Computed values

| Formula | Space group | Method | Result |
|---|---|---|---|
| NbCuGeSi | P4/nmm | r2SCAN | Cu–Ge nearest-neighbor distance 2.46 Å; d_NN(Si–Si) 2.56 Å; Nb–Si nearest-neighbor distance 2.67 Å |
| Na3Cr3TiS8 | R-3m | r2SCAN | Cr–S nearest-neighbor distance 2.42 Å; Ti–S nearest-neighbor distance 2.45 Å; Na–S nearest-neighbor distance 2.83 Å |
| Cs2RbNpBr6 | P2_1/c | r2SCAN+U | Np–Br nearest-neighbor distance 2.90 Å; Rb–Br nearest-neighbor distance 3.34 Å; Cs–Br nearest-neighbor distance 3.64 Å |
| SrMn2Si2 | I4/mmm | r2SCAN | d_NN(Si–Si) 2.52 Å; Mn–Si nearest-neighbor distance 2.53 Å; Sr–Si nearest-neighbor distance 3.26 Å |